{"formula": "DyNaO2", "sg": "I41/amd", "xc": "HSE06", "remark": "4f levels left out", "calculated band gap [eV]": 5.74}
{"formula": "AlCu2BSe4", "sg": "I-4", "xc": "phonons at Γ and the response to a field (r2SCAN+rVV10)", "static permittivity entered in the AMSET transport calculation": 9.4, "effective polar-optical-phonon (POP) energy [meV]": 43}
{"formula": "Ra4Ir2O9", "sg": "P-3m1", "xc": "r²SCAN", "shear modulus μ [GPa]": 49, "Young's modulus [GPa]": 123}
{"formula": "HfTeO5(10-2)", "sg": "C2/c", "xc": "r²SCAN", "E_surf [J m-2]": 1.08}